Computed values

r²SCAN run on ScTe2VZr5 (Amm2, no. 38) finished: DOS within ~0.4 eV of EF = 0.741 states/eV per atom, energy relative to the composition-weighted average of Zr6VTe2 and Sc6VTe2 in their P-62m forms = 17.40 meV/atom